DFT results

With r2SCAN+rVV10, we obtain for a substrate-free film of 7 cation layers cut parallel to (0001) from a wurtzite-type ZnO crystal (P63mc) (2×2 cell, with 2 × (OH⁻ added on the positive face and H⁺ added on the negative face), doped with 1 Be for Zn per 36 Å² cell, dopants in the outermost cation layer at the polarization's negative face) (remark: not checked against measurements) a mean Be ECoN of 3.4, a mean beryllium bond length ⟨d⟩ of 1.660 Å, an average net Bader charge per Be atom of 1.74 e and a change in bond vectors far from the dopant atoms (mean) of 0.00 Å.

Calculations on an unsupported 6-cation-layer (100) slab cleaved from ferroelectric o-Hf$_{0.5}$Zr$_{0.5}$O$_{2}$ (Pca21) (polar axis c, Hf and Zr in alternate planes, 1×2 cell, bare, doped with 1 Be for Hf and 1 O vacancy per 51 Å² cell, dopants in the second cation layer at the face with the lower vacuum level before doping) with r2SCAN+rVV10 (remark: not checked against measurements; the doped film is only metastable) yield a mean Be ECoN of 3.9, a mean beryllium bond length ⟨d⟩ of 1.664 Å, an average net Bader charge per Be atom of 1.74 e, a minimum distance between Be and the oxygen vacancy of 3.16 Å and a change in bond vectors far from the dopant atoms (mean) of 0.02 Å.